Calculated properties

## CdTe (space group F-43m), in biaxial tension in (110), equal strains in the plane, free along its normal
r2SCAN meta-GGA results
remark: past the first instability in r2SCAN
mean in-plane true stress (at 12% biaxial strain): 6.08 GPa
mean in-plane true stress (at 14% biaxial strain): 6.41 GPa
mean in-plane true stress (at 16% biaxial strain): 6.46 GPa
mean in-plane true stress (at 18% biaxial strain): 6.25 GPa

## GeTe (space group R3m), polar rhombohedral structure, in biaxial tension in (11-20), equal strains in the plane, free along its normal
DFT (PBEsol) results
remark: past the first instability in r2SCAN
mean in-plane true stress (at 8% biaxial strain): 4.42 GPa
mean in-plane true stress (at 10% biaxial strain): 4.83 GPa
mean in-plane true stress (at 12% biaxial strain): 5.04 GPa
mean in-plane true stress (at 14% biaxial strain): 5.12 GPa
mean in-plane true stress (at 16% biaxial strain): 5.01 GPa
mean in-plane true stress (at 18% biaxial strain): 4.74 GPa

## BAs (space group F-43m), stretched equally in all directions within (100), thickness unconstrained
DFT (PBEsol) results
mean in-plane true stress (at 24% biaxial strain): 28.0 GPa
mean in-plane true stress (at 26% biaxial strain): 12.5 GPa